Simulation summary

| Formula | Case | Theory | Remark | d(H–N) of the new bond in the product [Å] | d(N–Si) of the new bond in the product [Å] |
|---|---|---|---|---|---|
| non-crystalline Si3N4 with 4.3 surface NH2 and 4.3 surface NH per square nanometer | reaction benzotriazole → C6H4N3* + H* (by N-H scission, opening one of the surface's Si-N bonds), 1.16 nm² cell | r²SCAN+rVV10 | its edge-sharing tetrahedra may be unusually reactive; one patch of a glass that a learned potential made; the slab has a lower form | 1.01 | 1.84 |